zinc-blende ZnSe (F-43m), vacancy on Zn's site, charge -2, no free-carrier scattering, 1e20 defects/cm³ / PBEsol (partly with r2SCAN force constants) + T-matrix and Boltzmann transport (remark: the same calculation in r2SCAN missed its lab check on dopants that give free carriers; the defect's scattering is probably a little low; a lower structure may have been missed; this charge state may not be the stable one) / defect contribution to the mean phonon scattering rate at 0.5 THz: 0.21 ns⁻¹ / defect contribution to the mean phonon scattering rate at 1 THz: 4.5 ns⁻¹ / defect contribution to the mean phonon scattering rate at 1.5 THz: 28 ns⁻¹ / defect contribution to the mean phonon scattering rate at 2 THz: 52 ns⁻¹ / defect contribution to the mean phonon scattering rate at 3 THz: 140 ns⁻¹
WN (Pm-3m), Ge_i migration / r2SCAN meta-GGA (remark: not checked against measurements) / 3D migration barrier: 5.23 eV / formation energy of the highest transition state for Ge migration, referenced to bulk Ge: 7.84 eV